Simulation summary

complexation equilibrium [Bi(NO3)(H2O)7]²⁺ + NO3⁻ ⇌ [Bi(NO3)2(H2O)4]⁺ + 3 H2O in water, ligand, in any protonation state: nitrate by ωB97M-V/C-PCM//B3LYP-D4 with no outer waters (remark: the same calculation in ωB97M-V/SMD missed its lab check) => log10 of the binding constant at 25 °C 5.5
reaction Ru(dmbd)(CO)3* + O* → Ru(CH3C(CH)C(CH2)CH3)(CO)3* + OH* on Ru(10-15) precovered with 5.9 O per nm², 1.69 nm² cell, dmbd: 2,3-dimethylbutadiene by r2SCAN+rVV10//rev-vdW-DF2 (remark: the same calculation in rev-vdW-DF2 missed its lab check on clean surfaces' barriers; the layer rearranges into a higher form than its reference, and a lower one may exist; the search may have missed a lower arrangement of the layer; only an estimate, as no saddle converged) => activation barrier from the separately adsorbed reactants 1.85 eV